DFT results

r2SCAN predicts that the (110) surface of Ti3Ru2 in P4/mmm (8.6 Å film) has a surface energy σ of 2.5 J/m2.